DFT results

When NiAu [P4/nmm] is calculated with optPBE-vdW, the electronic DOS in a window of about ±0.2 eV centered on the Fermi energy is 1.009 states/eV per atom, the average Fermi velocity is 2.830 10⁵ m/s and the spin polarization near EF is -57.13 %.